Computed values

1. MgY2O4 (Cmcm): mTASK calculated VBM–CBM gap 5.07 eV